Relaxed structures from a DFT study of Tc on Si's site in Si (Fd-3m)

They can include metastable forms and reference structures, such as a clean host or a free molecule. Learned potentials proposed many of the starting structures, and made any amorphous part.

A periodic cell (Si215Tc, charge -1), relaxed in HSE06:
216
Lattice="16.3327 0 0 0 0 16.3327 0 -16.3327 0" pbc="T T T"
Si 0.68 -15.653 0.678
Si 6.126 -15.652 0.682
Si 11.57 -15.652 0.68
Si 3.401 -12.932 0.679
Si 8.848 -12.93 0.68
Si 14.291 -12.93 0.68
Si 0.68 -10.206 0.682
Si 6.125 -10.208 0.68
Si 11.57 -10.208 0.68
Si 3.402 -7.485 0.68
Si 8.848 -7.485 0.68
Si 14.292 -7.487 0.682
Si 0.681 -4.763 0.68
Si 6.124 -4.763 0.68
Si 11.571 -4.762 0.679
Si 3.402 -2.042 0.68
Si 8.846 -2.041 0.682
Si 14.293 -2.04 0.678
Si 4.763 -14.292 2.041
Si 10.209 -14.292 2.042
Si 15.652 -14.292 2.041
Si 2.041 -11.57 2.041
Si 7.486 -11.57 2.041
Si 12.931 -11.569 2.042
Si 4.763 -8.847 2.041
Si 10.209 -8.847 2.041
Si 15.652 -8.847 2.041
Si 2.041 -6.124 2.042
Si 7.486 -6.124 2.041
Si 12.931 -6.124 2.041
Si 4.763 -3.402 2.042
Si 10.209 -3.402 2.041
Si 15.652 -3.402 2.041
Si 2.041 -0.68 2.041
Si 7.486 -0.68 2.041
Si 12.931 -0.68 2.041
Si 3.402 -15.652 3.403
Si 8.846 -15.652 3.401
Si 14.293 -15.653 3.405
Si 0.681 -12.93 3.403
Si 6.124 -12.931 3.403
Si 11.571 -12.932 3.404
Si 3.402 -10.208 3.403
Si 8.848 -10.208 3.403
Si 14.292 -10.206 3.401
Si 0.68 -7.487 3.401
Si 6.125 -7.485 3.403
Si 11.57 -7.485 3.403
Si 3.401 -4.762 3.404
Si 8.848 -4.763 3.403
Si 14.291 -4.763 3.403
Si 0.679 -2.04 3.405
Si 6.126 -2.041 3.401
Si 11.57 -2.042 3.403
Si 2.039 -14.294 4.766
Si 7.486 -14.292 4.764
Si 12.931 -14.292 4.767
Si 4.762 -11.571 4.765
Si 10.209 -11.57 4.765
Si 15.652 -11.566 4.761
Si 2.041 -8.847 4.764
Si 7.486 -8.847 4.764
Si 12.931 -8.847 4.764
Si 4.763 -6.124 4.764
Si 10.21 -6.123 4.765
Si 15.653 -6.127 4.761
Si 2.041 -3.402 4.767
Si 7.486 -3.402 4.764
Si 12.934 -3.399 4.766
Si 4.766 -0.681 4.761
Si 10.206 -0.68 4.761
Si 15.652 -0.68 4.77
Si 0.681 -15.652 6.131
Si 6.124 -15.652 6.125
Si 11.567 -15.657 6.123
Si 3.401 -12.932 6.127
Si 8.849 -12.932 6.126
Si 14.297 -12.928 6.123
Si 0.681 -10.208 6.125
Si 6.124 -10.208 6.125
Si 11.571 -10.209 6.126
Si 3.401 -7.484 6.126
Si 8.848 -7.485 6.125
Si 14.291 -7.485 6.125
Si 0.675 -4.765 6.123
Si 6.123 -4.762 6.126
Si 11.571 -4.762 6.127
Si 3.405 -2.036 6.123
Si 8.848 -2.042 6.125
Si 14.291 -2.042 6.131
Si 4.761 -14.294 7.489
Si 10.212 -14.292 7.487
Si 15.648 -14.293 7.487
Si 2.039 -11.572 7.489
Si 7.486 -11.57 7.486
Si 12.931 -11.572 7.487
Si 4.763 -8.847 7.486
Si 10.209 -8.847 7.486
Si 15.652 -8.847 7.486
Si 2.041 -6.121 7.487
Si 7.486 -6.124 7.486
Si 12.934 -6.122 7.489
Si 4.761 -3.402 7.487
Si 10.211 -3.399 7.489
Si 15.657 -3.401 7.487
Si 2.04 -0.685 7.488
Si 7.486 -0.68 7.486
Si 12.932 -0.676 7.487
Si 3.397 -15.652 8.846
Si 8.85 -15.653 8.848
Si 0.681 -12.936 8.846
Si 6.124 -12.93 8.846
Si 3.402 -10.208 8.846
Si 8.846 -10.206 8.847
Si 14.293 -10.21 8.848
Si 0.68 -7.483 8.848
Si 6.126 -7.487 8.847
Si 11.57 -7.485 8.846
Si 8.848 -4.763 8.846
Si 14.291 -4.757 8.846
Si 6.122 -2.04 8.848
Si 11.575 -2.042 8.846
Si 14.307 -15.667 8.862
Si 11.567 -12.928 8.852
Si 3.405 -4.766 8.852
Si 0.665 -2.026 8.862
Si 2.04 -14.293 10.212
Si 7.486 -14.292 10.208
Si 12.932 -14.293 10.203
Si 4.767 -11.566 10.208
Si 10.206 -11.566 10.207
Si 15.652 -11.575 10.208
Si 2.041 -8.847 10.208
Si 7.486 -8.847 10.208
Si 12.931 -8.847 10.208
Si 4.767 -6.127 10.207
Si 10.206 -6.127 10.208
Si 15.652 -6.118 10.208
Si 2.04 -3.401 10.203
Si 7.486 -3.402 10.208
Si 12.932 -3.401 10.212
Si 4.758 -0.68 10.208
Si 10.214 -0.68 10.208
Tc 15.652 -0.68 10.208
Si 0.666 -15.667 11.554
Si 6.122 -15.653 11.567
Si 11.575 -15.652 11.569
Si 3.405 -12.928 11.563
Si 8.848 -12.93 11.569
Si 14.291 -12.936 11.569
Si 0.679 -10.21 11.568
Si 6.126 -10.206 11.568
Si 11.57 -10.208 11.569
Si 3.402 -7.485 11.569
Si 8.846 -7.487 11.568
Si 14.293 -7.483 11.567
Si 0.681 -4.757 11.569
Si 6.124 -4.763 11.569
Si 11.567 -4.765 11.563
Si 3.397 -2.042 11.569
Si 8.85 -2.04 11.568
Si 14.307 -2.026 11.554
Si 4.761 -14.292 12.929
Si 10.211 -14.294 12.927
Si 15.657 -14.293 12.928
Si 2.041 -11.572 12.929
Si 7.486 -11.569 12.929
Si 12.934 -11.571 12.927
Si 4.763 -8.847 12.929
Si 10.209 -8.846 12.929
Si 15.652 -8.847 12.929
Si 2.039 -6.122 12.927
Si 7.486 -6.124 12.929
Si 12.931 -6.121 12.929
Si 4.761 -3.399 12.927
Si 10.212 -3.401 12.929
Si 15.648 -3.401 12.928
Si 2.04 -0.676 12.928
Si 7.486 -0.68 12.929
Si 12.932 -0.685 12.928
Si 3.405 -15.657 14.293
Si 8.848 -15.652 14.29
Si 14.291 -15.652 14.285
Si 0.675 -12.928 14.293
Si 6.123 -12.932 14.289
Si 11.571 -12.932 14.289
Si 3.401 -10.209 14.289
Si 8.848 -10.208 14.29
Si 14.291 -10.208 14.29
Si 0.681 -7.485 14.29
Si 6.124 -7.485 14.29
Si 11.571 -7.484 14.289
Si 3.401 -4.762 14.289
Si 8.849 -4.762 14.289
Si 14.297 -4.765 14.293
Si 0.681 -2.042 14.285
Si 6.124 -2.042 14.29
Si 11.567 -2.036 14.293
Si 2.041 -14.292 15.649
Si 12.934 -14.294 15.649
Si 2.039 -3.399 15.649
Si 12.931 -3.401 15.649
Si 15.652 -0.68 15.646
Si 7.486 -14.292 15.651
Si 4.763 -11.57 15.651
Si 10.21 -11.571 15.65
Si 15.653 -11.566 15.655
Si 2.041 -8.847 15.651
Si 7.486 -8.847 15.651
Si 12.931 -8.847 15.651
Si 4.762 -6.123 15.65
Si 10.209 -6.124 15.651
Si 15.652 -6.127 15.655
Si 7.486 -3.402 15.651
Si 4.767 -0.68 15.655
Si 10.205 -0.681 15.655
